{"compound": "La2Si2O7 in non-crystalline form", "system": "reaction Si-O + CH3OH → Si-OCH3 + H-O of one molecule with one Si-O bond, in the final state of the reaction at Si in 4-fold O coordination, cleaving a typical 1.66 Å bond to O that linked 2 Si at an angle of 118°", "method": "r²SCAN+rVV10", "remark": "a learned potential made the glass; other bonds change too", "Bader effective charge of the Si being attacked [e]": 3.21, "Bader effective charge of the departing O atom [e]": -1.49, "Bader charge q of the O from the incoming molecule [e]": -1.38, "net Bader charge on the transferring H [e]": 0.67}
{"compound": "amorphous SiOₓ with x = 1.5 (modelled as Si44O66)", "system": "reaction Si-Si + HCl → Si-Cl + H-Si of one molecule with one Si-Si bond, at one 2.38 Å bond picked for a low transition state, with the attacked Si bonded to 3 O and 1 Si, and the leaving Si to 2 O and 2 Si at angles of 108°, 108° and 115° to the bond, before the molecule comes", "method": "r²SCAN+rVV10", "remark": "the glass is a bond-switching model", "Bader effective charge of the Si being attacked [e]": 2.36, "Bader effective charge of the departing Si atom [e]": 1.84}
{"compound": "amorphous Hf2Si2O5N2", "system": "reaction Si-O + NH3 → Si-NH2 + H-O of one molecule with one Si-O bond, at one 1.59 Å bond picked for a low transition state, with the attacked Si bonded to 3 O and 1 N, and the leaving O to 1 Si and 1 Hf at an angle of 132° to the bond, in the product", "method": "r²SCAN+rVV10", "remark": "a learned potential made the glass; other bonds change too", "Bader effective charge of the Si being attacked [e]": 3.16, "Bader effective charge of the departing O atom [e]": -1.33, "Bader charge q of the N from the incoming molecule [e]": -1.64, "net Bader charge on the transferring H [e]": 0.63}
{"compound": "Si4O5N2 in non-crystalline form", "system": "reaction Si-N + HBr → Si-Br + H-N of one molecule with one Si-N bond, after reaction, 1.73 Å bond chosen as representative, attacked site SiO_2N_2, leaving N bound to 3 Si at 123° and 125° to the reacting bond", "method": "r²SCAN+rVV10", "remark": "a learned potential made the glass; the attacked bond doesn't fully break", "Bader effective charge of the Si being attacked [e]": 3.10, "Bader effective charge of the departing N atom [e]": -1.98, "Bader charge q of the Br from the incoming molecule [e]": -0.66, "net Bader charge on the transferring H [e]": 0.43}
{"compound": "OSG network (SiCOH) of composition Si22C22O33H66 with as many CH3 groups as silicon atoms", "system": "reaction Si-O + CH3OH → Si-OCH3 + H-O of one molecule with one Si-O bond, reactant complex, one 1.63 Å Si–O bond chosen for a low-energy product, attacked Si bonded to 4 O, leaving O bonded to 2 Si at 128° to the reacting bond", "method": "r²SCAN+rVV10", "remark": "the glass is a bond-switching model", "Bader effective charge of the Si being attacked [e]": 3.26, "Bader effective charge of the departing O atom [e]": -1.64, "Bader charge q of the O from the incoming molecule [e]": -1.19, "net Bader charge on the transferring H [e]": 0.62}
{"compound": "hydrogenated amorphous silicon carbonitride (SiCN:H) with 21% H (modelled as Si46N32C26H28)", "system": "reaction Si-H + HCl → Si-Cl + H2 of one molecule with one Si-H bond, at one 1.49 Å bond picked for a low transition state, with the attacked Si bonded to 1 H and 3 C, and the leaving H to 1 Si, in the product", "method": "r²SCAN+rVV10", "remark": "the glass is a bond-switching model", "Bader effective charge of the Si being attacked [e]": 2.76, "Bader charge q of the Cl from the incoming molecule [e]": -0.78}
{"compound": "amorphous SiOCN with 11 at.% H (Si40O40N18C10H14 model)", "system": "reaction Si-C + HCl → Si-Cl + H-C of one molecule with one Si-C bond, at one 2.03 Å bond picked for a low transition state, with the attacked Si bonded to 1 O, 1 N and 2 C, and the leaving C to 4 Si at angles of 99°, 115° and 116° to the bond, at the transition state", "method": "r²SCAN+rVV10", "remark": "the glass is a bond-switching model; the highest of 2 saddles", "Bader effective charge of the Si being attacked [e]": 2.88, "Bader effective charge of the departing C atom [e]": -2.41, "Bader charge q of the Cl from the incoming molecule [e]": -0.64, "net Bader charge on the transferring H [e]": 0.29}
{"compound": "TiSi2O6 in non-crystalline form", "system": "reaction Si-O + NH3 → Si-NH2 + H-O of one molecule with one Si-O bond, in the final state of the reaction at Si in 4-fold O coordination, cleaving a typical 1.61 Å bond to O that linked 2 Si at an angle of 134°", "method": "r²SCAN+rVV10", "remark": "a learned potential made the glass; other bonds change too; the attacked bond doesn't fully break", "Bader effective charge of the Si being attacked [e]": 3.21, "Bader effective charge of the departing O atom [e]": -1.51, "Bader charge q of the N from the incoming molecule [e]": -1.56, "net Bader charge on the transferring H [e]": 0.68}
{"compound": "organosilicate glass (SiCOH) with one methyl group to three Si (modelled as Si30C10O55H30)", "system": "reaction Si-O + CH3OH → Si-OCH3 + H-O of one molecule with one Si-O bond, at one 1.64 Å bond picked as typical, with the attacked Si bonded to 3 O and 1 C, and the leaving O to 2 Si at an angle of 132° to the bond, with the molecule beside it, before it reacts", "method": "r²SCAN+rVV10", "remark": "the glass is a bond-switching model", "Bader effective charge of the Si being attacked [e]": 3.16, "Bader effective charge of the departing O atom [e]": -1.64, "Bader charge q of the O from the incoming molecule [e]": -1.17, "net Bader charge on the transferring H [e]": 0.60}